compound; symmetry; case; functional; atomic volume [Å³/atom]
SnHgCuAgTe4; I-4; at 2 GPa; PET-OMAD-S (machine-learned potential); 30.0
SnPdSc; F-43m; -; mBEEF; 21.5
TiVGe2Si2; F222; -; GGA-PBEsol; 13.9
LaIrGa3; I4mm; -; r²SCAN; 19.9
MgZn3Se2STe; Cm; -; r²SCAN; 24.2
Cu3CrSe4; P-43m; -; HISS; 23.0
Ca4N2HCl; R-3m; -; PET-MAD-S 1.6 (machine-learned potential); 17.5
B3Al2P2Sb3; R3m; -; PET-MAD-S 1.6 (machine-learned potential); 19.1
AgSO4; P-1; ε_biax = +1.5% in the (010) plane; PET-OMAD-S (machine-learned potential); 14.2
WVNb; P3m1; -; r²SCAN; 15.7
In2Au5Ag; I4/mmm; -; GGA-PBEsol; 17.9
AgNbHf; P4/nmm; -; HSE06; 19.0